Task: estimate the r²SCAN result for HfZr4N4 in I4/m.
Answer: Zr–N nearest-neighbor distance 2.21 Å and Hf–N nearest-neighbor distance 2.25 Å

Q: What does r²SCAN give for the (20-21) surface of Yb4Mg3H14 in P-62m (ending in 2 H (out of 5 H) over H, from the bulk band edges)?
A: The IP is 3.02 eV.

Q: What does r2SCAN with HSE06 band edges give for a Si monovacancy ($\mathrm{V_{Si}}$) in stannite Cu$_{2}$S$_{4}$SiZn in I$\bar{4}$2m (at the chemical potential limit most favorable to the defect)?
A: The E$_{form}$ at the VBM (q = +2) is 2.98 eV, the E$_{form}$ at the VBM (q = +1) is 3.42 eV, the E$_{form}$ at the VBM (q = -1) is 4.11 eV, the E$_{form}$ at the VBM (q = -2) is 5.49 eV, the E$_{form}$ at the VBM (q = -3) is 7.37 eV and the E$_{form}$ at the VBM (q = -4) is 9.83 eV.

Task: estimate the r2SCAN with HSE06 band edges result for an As monovacancy ($\mathrm{V_{As}}$) in As$_{4}$Cd$_{2}$Si in Pnma (4c position, (x, y, z) = (0.1, 0.25, 0.96)) (remark: further charges may be stable).
Answer: ZPL position for hole capture by a center of charge -2 0.49 eV, E$_{rel}$ (h⁺ capture at q = -2) 0.17 eV, average vibrational quantum for hole capture by a center of charge -2 17 meV, Huang–Rhys factor S (lower bound, hole capture, q = -2) 9.8, ΔE$_{b}$ (classical, nonradiative hole capture, q = -2) 0.15 eV and vertical emission energy for radiative hole capture by the -2 state 0.32 eV